Calculated properties

compound; space group; theory; result
ordered In0.2Ga0.8I; Immm; r²SCAN+rVV10 shifted to the HSE06 gap; "calculated blueshift of the absorption onset from the bandgap 0.16 eV; E_onset (direct absorption, α = 10/μm) 2.62 eV; coefficient of direct absorption for 589 nm light 2.5 per μm; theoretical maximum power conversion efficiency of a 0.5 μm thick solar cell from direct absorption 24.6 %"
Pu3K4SbS8; R-3m; r²SCAN+rVV10; "mean atoms-in-molecules (AIM) basin volume for K 20.9 Å^3; mean atoms-in-molecules (AIM) basin volume for Pu 20.8 Å^3; mean atoms-in-molecules (AIM) basin volume for Sb 20.9 Å^3; mean atoms-in-molecules (AIM) basin volume for S 32.2 Å^3"